Calculated properties

Task: estimate the LAK on r²SCAN+rVV10 geometries result for 2H-MoS2 (P63/mmc) with a substitutional Nb_Mo density of 3.7×10²⁰ cm⁻³ (2% of the Mo sublattice) (bulk layered material, ordered neutral dopants, lattice constants fixed at pristine r2SCAN+rVV10 values, SOC neglected) (remark: the same calculation in HSE06 missed its lab check).
Answer: calculated change in the band gap on doping (between the host-like band edges) -0.026 eV

Task: estimate the TASK on r²SCAN geometries result for heavily antimony-doped germanium (Fd-3m, 3.12% of sites substituted, 1.4×10²¹ cm⁻³) (periodic dopants in charge state q = 0, undoped lattice parameters from r2SCAN, w/o SOC, CB edge taken as E_c(L)) (remark: the same calculation in HSE06 missed its lab check; the band edge that is followed isn't the host's outermost in this method).
Answer: calculated change in the band gap on doping (between the host-like band edges) -0.007 eV

Q: What does TASK on r²SCAN geometries give for Ge (Fd-3m) with N on 0.781% of the Ge sites (3.4×10²⁰ cm⁻³) (periodic array of neutral dopants, at the undoped r2SCAN lattice, no spin-orbit coupling, conduction band edge taken at L) (remark: not checked against measurements; the band edge that is followed isn't the host's outermost in this method)?
A: The calculated change in the band gap on doping (between the host-like band edges) is 0.019 eV.

Task: estimate the HSE06 on r²SCAN geometries result for Ta-doped InGaZnO4 (R3m, 11.1% of In sites substituted, 1.4×10²¹ cm⁻³) (crystalline, Ga and Zn in distinct layers, ordered neutral dopants, lattice constants fixed at pristine r2SCAN values, SOC neglected) (remark: this method missed its lab check).
Answer: calculated change in the band gap on doping (between the host-like band edges) -0.238 eV

Q: What does DFT-r2SCAN give for the F-43m InAs host with tin incorporated at 3.12% of the indium lattice positions (5.6×10²⁰ cm⁻³) (regular array of uncharged dopant atoms, r2SCAN+rVV10-optimized cell of the undoped host, spin-orbit effects omitted) (remark: the same calculation in HSE06 missed its lab check)?
A: The calculated change in the band gap on doping (between the host-like band edges) is -0.053 eV.

Task: estimate the LAK on r²SCAN geometries result for Nb-doped InGaZnO4 (R3m, 11.1% of In sites substituted, 1.4×10²¹ cm⁻³) (Ga/Zn layer-ordered crystal, periodic neutral dopants on C_s sites, pristine r2SCAN cell, no SOC) (remark: the same calculation in HSE06 missed its lab check; another form is close in energy, and other methods may prefer it).
Answer: calculated change in the band gap on doping (between the host-like band edges) 0.019 eV

Q: What does TASK on r²SCAN geometries give for Al-substituted Si3Ge (P-4m2, 4.17% of the Si sublattice, dopant concentration 1.5×10²¹ cm⁻³) (ordered alloy, periodic array of neutral dopants, site beside 2 Si and 2 Ge, at the undoped r2SCAN lattice, site symmetry mm2, no spin-orbit coupling) (remark: the same calculation in HSE06 missed its lab check; another form is close in energy, and other methods may prefer it)?
A: The calculated change in the band gap on doping (between the host-like band edges) is -0.092 eV.

Q: What does LAK on r²SCAN geometries give for Si3Ge (P-4m2) with C on 6.25% of the Ge sites (7.5×10²⁰ cm⁻³) (ordered alloy, periodic array of neutral dopants, at the undoped r2SCAN lattice, no spin-orbit coupling) (remark: the same calculation in HSE06 missed its lab check)?
A: The calculated change in the band gap on doping (between the host-like band edges) is 0.026 eV.

Q: What does DFT-r2SCAN give for Ga-doped ZnO (P63mc, 1.39% of Zn sites substituted, 5.9×10²⁰ cm⁻³) (neutral dopants in a periodic supercell, undoped r2SCAN lattice parameters, without SOC) (remark: the same calculation in HSE06 missed its lab check)?
A: The calculated change in the band gap on doping (between the host-like band edges) is -0.027 eV.

Task: estimate the DFT-r2SCAN result for Si (Fd-3m) doped with 1.56 at.% substitutional Te (7.7×10²⁰ cm⁻³) (neutral dopants in a periodic supercell, undoped r2SCAN lattice parameters, without SOC) (remark: the same calculation in HSE06 missed its lab check).
Answer: calculated change in the band gap on doping (between the host-like band edges) -0.082 eV

Q: What does r²SCAN on r²SCAN+rVV10 geometries give for 2H-WSe2 (P63/mmc) with a substitutional As_Se density of 6.7×10²⁰ cm⁻³ (2.08% of the Se sublattice) (bulk layered material, ordered neutral dopants, lattice constants fixed at pristine r2SCAN+rVV10 values, SOC neglected) (remark: the same calculation in HSE06 missed its lab check)?
A: The calculated change in the band gap on doping (between the host-like band edges) is -0.051 eV.

Q: What does DFT-r2SCAN give for the F-43m GaAs host with cadmium incorporated at 1.56% of the gallium lattice positions (3.4×10²⁰ cm⁻³) (neutral dopants in a periodic supercell, undoped r2SCAN lattice parameters, without SOC) (remark: the same calculation in HSE06 missed its lab check)?
A: The calculated change in the band gap on doping (between the host-like band edges) is -0.043 eV.

Q: What does DFT-r2SCAN give for the 3C polytype of SiC (F-43m) with bismuth substituting for 3.7% of the silicon at a dopant density of 1.8×10²¹ cm⁻³ (neutral dopants in a periodic supercell, undoped r2SCAN lattice parameters, without SOC) (remark: the same calculation in HSE06 missed its lab check)?
A: The calculated change in the band gap on doping (between the host-like band edges) is 0.001 eV.

Task: estimate the DFT-r2SCAN result for InAs (F-43m) with 6.25% of the In atoms replaced by Y (1.1×10²¹ cm⁻³) (regular array of uncharged dopant atoms, r2SCAN+rVV10-optimized cell of the undoped host, spin-orbit effects omitted) (remark: the same calculation in HSE06 missed its lab check).
Answer: calculated change in the band gap on doping (between the host-like band edges) 0.339 eV

Q: What does TASK on r²SCAN geometries give for 4H-SiC (P63mc) doped with phosphorus to 1.0×10²¹ cm⁻³ (2.08% of the silicon sites) (uncharged dopants in a regular array, each on a quasi-cubic site next to 4 carbon atoms, r2SCAN lattice as before doping, 3m symmetry at the dopant, SOC ignored) (remark: the same calculation in HSE06 missed its lab check; another form is close in energy, and other methods may prefer it)?
A: The calculated change in the band gap on doping (between the host-like band edges) is -0.029 eV.

Task: estimate the TASK on r²SCAN geometries result for the F-43m GaAs host with tellurium incorporated at 1.56% of the arsenic lattice positions (3.4×10²⁰ cm⁻³) (neutral dopants in a periodic supercell, undoped r2SCAN lattice parameters, without SOC) (remark: the same calculation in HSE06 missed its lab check).
Answer: calculated change in the band gap on doping (between the host-like band edges) 0.009 eV

Task: estimate the HSE06 on r²SCAN geometries result for SnO2 (P42/mnm) with Si on 4.17% of the Sn sites (1.1×10²¹ cm⁻³) (periodic array of neutral dopants, at the undoped r2SCAN lattice, no spin-orbit coupling) (remark: this method missed its lab check).
Answer: calculated change in the band gap on doping (between the host-like band edges) -0.203 eV

Q: What does HSE06 on r²SCAN geometries give for In2O3 (Ia-3) with Ta on 6.25% of the In sites (1.9×10²¹ cm⁻³) (periodic array of neutral dopants, site beside 6 O, at the undoped r2SCAN lattice, site symmetry 2, no spin-orbit coupling) (remark: this method missed its lab check; another form is close in energy, and other methods may prefer it)?
A: The calculated change in the band gap on doping (between the host-like band edges) is -0.105 eV.

Task: estimate the HSE06 on r²SCAN geometries result for Si (Fd-3m) doped with 1.85 at.% substitutional Sn (9.2×10²⁰ cm⁻³) (neutral dopants in a periodic supercell, undoped r2SCAN lattice parameters, without SOC) (remark: this method missed its lab check).
Answer: calculated change in the band gap on doping (between the host-like band edges) -0.064 eV

Task: estimate the LAK on r²SCAN geometries result for zinc-blende SiC (3C, F-43m) containing 4.5×10²⁰ Te atoms/cm³ in place of 0.926% of the C atoms (neutral dopants in a periodic supercell, undoped r2SCAN lattice parameters, without SOC) (remark: the same calculation in HSE06 missed its lab check).
Answer: calculated change in the band gap on doping (between the host-like band edges) -0.132 eV

Q: What does LAK on r²SCAN geometries give for GaAs (F-43m) with 6.25% of the As atoms replaced by N (1.4×10²¹ cm⁻³) (neutral dopants in a periodic supercell, undoped r2SCAN lattice parameters, without SOC) (remark: the same calculation in HSE06 missed its lab check)?
A: The calculated change in the band gap on doping (between the host-like band edges) is -0.745 eV.

Q: What does HSE06 on r²SCAN geometries give for heavily Ga-doped Si3Ge (P-4m2) with 2.08% substitution on the Si sublattice (7.5×10²⁰ cm⁻³) (ordered alloy, periodic array of neutral dopants, site beside 2 Si and 2 Ge, at the undoped r2SCAN lattice, site symmetry mm2, no spin-orbit coupling) (remark: this method missed its lab check; another form is close in energy, and other methods may prefer it)?
A: The calculated change in the band gap on doping (between the host-like band edges) is -0.096 eV.

Q: What does DFT-r2SCAN give for the 3C polytype of SiC (F-43m) with indium substituting for 3.7% of the carbon at a dopant density of 1.8×10²¹ cm⁻³ (neutral dopants in a periodic supercell, undoped r2SCAN lattice parameters, without SOC) (remark: not checked against measurements)?
A: The calculated change in the band gap on doping (between the host-like band edges) is 0.275 eV.

Q: What does LAK on r²SCAN geometries give for heavily B-doped Si3Ge (P-4m2) with 0.694% substitution on the Si sublattice (2.5×10²⁰ cm⁻³) (ordered alloy, periodic array of neutral dopants, site beside 4 Si, at the undoped r2SCAN lattice, site symmetry -42m, no spin-orbit coupling) (remark: the same calculation in HSE06 missed its lab check; another form is close in energy, and other methods may prefer it)?
A: The calculated change in the band gap on doping (between the host-like band edges) is -0.024 eV.

Task: estimate the TASK on r²SCAN geometries result for hexagonal SiC (4H, P6₃mc) containing 3.8×10²⁰ Sb atoms/cm³ in place of 0.781% of the Si atoms (ordered neutral h-site dopants, 4 C neighbors, undoped-host lattice (r2SCAN), site sym. 3m, w/o SOC) (remark: the same calculation in HSE06 missed its lab check; another form is close in energy, and other methods may prefer it).
Answer: calculated change in the band gap on doping (between the host-like band edges) -0.031 eV

Task: estimate the TASK on r²SCAN geometries result for ZnO (P63mc) with In on 2.78% of the Zn sites (1.2×10²¹ cm⁻³) (periodic array of neutral dopants, at the undoped r2SCAN lattice, no spin-orbit coupling) (remark: the same calculation in HSE06 missed its lab check).
Answer: calculated change in the band gap on doping (between the host-like band edges) -0.189 eV

Task: estimate the DFT-r2SCAN result for In2O3 (space group Ia-3) with 6.25% of the In atoms replaced by Ga (1.9×10²¹ cm⁻³) (uncharged dopants in a regular array, each next to 6 oxygen atoms, r2SCAN lattice as before doping, point symmetry -3 at the dopant, SOC ignored) (remark: the same calculation in HSE06 missed its lab check; another form is close in energy, and other methods may prefer it).
Answer: calculated change in the band gap on doping (between the host-like band edges) -0.045 eV

Q: What does LAK on r²SCAN geometries give for SnO2 (P42/mnm) with Hf on 3.12% of the Sn sites (8.6×10²⁰ cm⁻³) (periodic array of neutral dopants, at the undoped r2SCAN lattice, no spin-orbit coupling) (remark: the same calculation in HSE06 missed its lab check)?
A: The calculated change in the band gap on doping (between the host-like band edges) is 0.111 eV.

Task: estimate the HSE06 on r²SCAN geometries result for Ge-doped InGaZnO4 (R3m, 25% of Ga sites substituted, 3.1×10²¹ cm⁻³) (crystalline, Ga and Zn in distinct layers, ordered neutral dopants, lattice constants fixed at pristine r2SCAN values, SOC neglected) (remark: this method missed its lab check).
Answer: calculated change in the band gap on doping (between the host-like band edges) -0.423 eV

Q: What does LAK on r²SCAN geometries give for Sb-substituted Si3Ge (P-4m2, 4.17% of the Si sublattice, dopant concentration 1.5×10²¹ cm⁻³) (ordered alloy, periodic array of neutral dopants, site beside 2 Si and 2 Ge, at the undoped r2SCAN lattice, site symmetry mm2, no spin-orbit coupling) (remark: the same calculation in HSE06 missed its lab check; another form is close in energy, and other methods may prefer it)?
A: The calculated change in the band gap on doping (between the host-like band edges) is -0.031 eV.

Task: estimate the HSE06 on r²SCAN geometries result for Si (Fd-3m) doped with 1.56 at.% substitutional Ge (7.7×10²⁰ cm⁻³) (neutral dopants in a periodic supercell, undoped r2SCAN lattice parameters, without SOC) (remark: this method missed its lab check).
Answer: calculated change in the band gap on doping (between the host-like band edges) -0.007 eV

Q: What does TASK on r²SCAN geometries give for heavily nitrogen-doped silicon (Fd-3m, 3.12% of sites substituted, 1.5×10²¹ cm⁻³) (neutral dopants in a periodic supercell, lattice constants fixed at the undoped r2SCAN values, 3m site symmetry, without SOC) (remark: not checked against measurements; another form is close in energy, and other methods may prefer it; other states lie between the host-like edges)?
A: The calculated change in the band gap on doping (between the host-like band edges) is 0.050 eV.